| compound | symmetry | system | expt. | functional | remark | electron band mass [m_0] |
|---|---|---|---|---|---|---|
| Al$_3$As$_2$Sb | P3m1, No. 156 | biaxially strained by +0.5% in the (10-10) plane | - | r²SCAN+rVV10 | doubtful | 0.33 |
| silicon dioxide | I4/mmm, No. 139 | biaxially strained by +1.5% in the (001) plane | SiO2 (amorphous): electron mass = 0.5 m_e (film, tunnelling effective mass, thermally grown thin oxide, Fowler-Nordheim tunnelling) | r2SCAN meta-GGA | - | 0.61 |
| Ga4PAs2Sb | Cm | - | - | r2SCAN meta-GGA | - | 0.06 |
| ZrSnGeSi$_3$N$_8$ | R3m, No. 160 | - | - | GLLB-SC | - | 0.22 |
| zinc molybdenum nitride (Zn$_3$MoN$_4$) | P2$_1$, No. 4 | - | - | GLLB-SC | doubtful | 1.48 |
| barium zirconium titanium oxide (Ba$_3$ZrTi$_2$O$_9$) | Pmm2, No. 25 | - | - | PW91 | - | 0.69 |
| WMoSTe$_3$ | P3m1, No. 156 | biaxially strained by -2.4% in the (0001) plane | - | DFT-LDA | - | 0.48 |
| Ag2LiScCl6 | Fm-3m | at 3 GPa | - | TASK | - | 0.45 |
| magnesium lanthanum yttrium oxide (MgLaYO$_4$) | I4mm, No. 107 | under an applied pressure of 2 GPa | - | r2SCAN meta-GGA | - | 0.54 |
| trigonal potassium fluorogermanate | - | uniaxially strained by -0.75% along [0001] | - | DFT (PBEsol) | - | 0.67 |
| PbMgSSe | Pmm2 | - | - | DFT (PBE) | - | 0.12 |
| sodium calcium bismuth selenide (Na$_3$CaBiSe$_4$) | P-43m, No. 215 | - | - | DFT (PBEsol) | - | 0.59 |
| Cd$_4$Se$_3$Te | Cm, No. 8 | - | - | vdW-DF-cx | doubtful: the gap is so narrow that the bands may be inverted | 0.04 |
| lanthanum aluminum oxide | I4/mcm, No. 140 | sheared by +4.5% between the [110] and [001] axes | - | DFT (PBEsol) | - | 0.67 |
| yttrium scandium gallium nitride (YSc$_2$Ga$_3$N$_6$) | P3m1, No. 156 | - | - | DFT-LDA | - | 0.38 |
| SnGeS$_3$Se | P1, No. 1 | - | - | optB86b-vdW | - | 0.34 |